Simulation summary

| crystal | symmetry | system | functional | theoretical band gap [eV] | experimental value |
|---|---|---|---|---|---|
| NaN3 | P63/mmc | - | HSE06 | 5.26 | - |
| SbAsI4Br2 | P1 | - | HSE06 | 2.83 | - |
| monoclinic argentic oxide | - | - | HSE06 | 0.87 | band gap = 0.7 eV (monoclinic) |
| beta-monocalcium silicate | P-1 | - | HSE06 | 6.65 | - |
| ZnSb2 | P4_2/mnm | - | HSE06 | 0.55 | - |
| Ga3Si5P2 | Pmma | spin-unpolarized | r²SCAN | 0.00 | - |
| Bi2TeO4Br2 | I4/mmm | - | HSE06 | 2.21 | - |
| KTlCl2 | P4/nmm | - | HSE06 | 3.79 | - |
| CsCd2 | Cmce | spin-unpolarized | r²SCAN | 0.00 | - |
| Rb2Hg3Sn2F12 | C2/m | - | HSE06 | 3.17 | - |
| zinc(II) chloride | I4/mcm | - | HSE06 | 5.71 | - |
| K2Pb2Ge2O7 | P-3 | - | HSE06+D3 | 4.08 | - |